Calculated properties

HSE06 run on an O vacancy with added F near the interface of amorphous HfO2 on amorphous InGaZnO4, 1.0 Å into the amorphous InGaZnO4 from interface 1 (remark: one site in one model) finished: net spin moment, q = +1 = 0.00 μB, nearest-neighbor distance of the F atom, to In, charge state +1 = 2.106 angstrom, Q(F) from IAO analysis, charge state +1 = -0.62 e
HSE06 run on S-site NH substitutional in a freestanding trigonal-prismatic (2H) MoS2 monolayer (remark: such sites, shapes and spins missed their lab check) finished: net spin polarization N_↑ − N_↓ in the 0 charge state = 0.0 μB
HSE06 run on threefold-coordinated C atom (Si_3≡C•) near the interface of SiO2 on polar 4H-SiC faces, interface 2 (SiO2 on the carbon face, (000-1), of 4H-SiC), 0.9 Å into the 4H-SiC (remark: one site in one model) finished: net spin moment, q = +1 = 0.00 μB, nearest-neighbor distance of the C atom, to Si, charge state +1 = 1.857 angstrom, Q(C) from IAO analysis, charge state +1 = -0.56 e
HSE06 run on an O vacancy with added NH near the interface of amorphous HfO2 on amorphous In2O3, 1.3 Å into the amorphous In2O3 from interface 1 (remark: one site in one model; the passivant doesn't stay bonded at the defect; its depth differs with its charge) finished: net spin moment, q = +3 = 1 μB, maximum Hirshfeld spin moment on a single atom (N), charge state +3 = 0.44 μB